Simulation summary

(101) surface of α-cristobalite SiO2 with 4.9 Q³ silanols per nm², reaction O-SnCl3* + NH3 → O-SnCl2(NH2)* + HCl (co-reactant's ligand exchange; following O-H* + SnCl4 → O-SnCl3* + HCl; the grafted Sn is bonded to one O of the surface), in-plane supercell area of 1.63 nm² by rev-vdW-DF2//r²SCAN+rVV10 (remark: r2SCAN+rVV10 missed its lab check on barriers; a lower path may exist) -> activation energy Ea measured from the adsorbed state 1.29 eV, energy of the transition state with respect to the infinitely separated reactants 0.03 eV, backward activation energy from the adsorbed product complex 0.05 eV, effective activation barrier E_eff (maximum height of any state above any preceding state, desorption included) 1.73 eV